DFT results

r2SCAN predicts that the (10-11) surface plane of Ta<sub>3</sub>C (#166) has a surface energy γ of 3.0 J/m^2.
r2SCAN predicts that the (10-14) surface plane of Ni<sub>3</sub>Si<sub>4</sub> (#166) (remark: on (10−14), S next to Si, H to Ni and Si) has an adsorption energy ΔE<sub>ads</sub> of H<sub>2</sub>S dissociated into neighboring fragments, calculated with r2SCAN of -1.04 eV.